Computed values

We ran r2SCAN meta-GGA on Hg₆SSe₂Te₃ in Pmm2, orthorhombic (remark: without LO-TO splitting) and found that its highest Γ-point phonon frequency is 232 cm⁻¹.
When RuNiSmGe₂ in I-4m2, tetragonal (at a pressure of 4.5 GPa) is calculated with HSE06 hybrid DFT, the computed band-gap energy is 0.0 eV.
We ran PET-MAD-S 1.6 (machine-learned potential) on Zn₇S₅SeTe in R3m, rhombohedral and found that its elastic stiffness coefficient c44 is 27.02 GPa, its ν_VRH is 0.298, its speed of sound (longitudinal, polycrystalline) is 4.880 km/s, its transverse elastic wave velocity in the polycrystal is 2.618 km/s and its elastic-constant Debye temperature T_D is 314.3 K.
We ran DFT (PBEsol) on ZrYN₂ in P4/mmm, tetragonal and found that its elastic stiffness coefficient c13 is 93.54 GPa, its elastic stiffness coefficient c33 is 470.8 GPa, its elastic stiffness coefficient c44 is 143.1 GPa, its ν_VRH is 0.211, its speed of sound (longitudinal, polycrystalline) is 7.974 km/s and its transverse elastic wave velocity in the polycrystal is 4.826 km/s.